Calculated properties

compound & space group & case & theory & remark & result \\
\hline
CuPt-ordered GaInP$_{2}$(11$\bar{2}$0) surface & R3m & thickness t = 4.1 Å & HSE06@PBE & - & VBM depth below vacuum 6.0 eV \\
Pt2Si & I4/mmm & (100) surface, 3.9 Å film & DFT (PBE) & doubtful & density of states N(E) averaged over approximately E$_{F}$ ± 0.2 eV 0.431 states/eV per atom \\
RhCo & P-6m2 & (11-20) surface, 6.6 Å film & DFT (PBE) & - & density of states N(E) averaged over approximately E$_{F}$ ± 0.2 eV 1.317 states/eV per atom; DOS spin polarization near E$_{F}$ -41.59 %; largest local magnetic moment (spin contribution) 2.069 Bohr magnetons \\
MoW$_{2}$NbS$_{8}$ & Pmm2 & neutral vacant S site (site 4 of 4), 24-atom supercell & r2SCAN+rVV10 & doubtful & density of states N(E) averaged over approximately E$_{F}$ ± 0.4 eV 0.262 states/eV per atom \\
rock salt cadmium sulfide(110) surface & Fm$\bar{3}$m & thickness t = 17.2 Å & DFT (PBE) & doubtful: it includes the strain energy of another functional's geometry & surface energy 0.6 J/m^2 \\
GeSi$_{2}$ & C2/m & neutral vacant Si site (site 3 of 4), in the germanium-rich limit, using a cell of 72 atoms & r2SCAN meta-GGA & doubtful & E$_{form}$ 2.7 eV \\
Zn$_{2}$HgMgS$_{4}$(11$\bar{2}$0) surface & P3m1 & thickness t = 7.8 Å & HSE06@PBE & - & E$_{vac}$ − E$_{CBM}$ 3.8 eV \\
KFeCl$_{4}$ (potassium tetrachloroferrate(III)) & P2$_{1}$/c & - & MACE-MPA-0 (machine-learned potential) & - & formation energy from the elements -1.4 eV per atom \\